Calculated properties

Calculations on MgMoO4 (F-43m) with r2SCAN+U yield a magnetic moment of 0.0 μ_B/atom.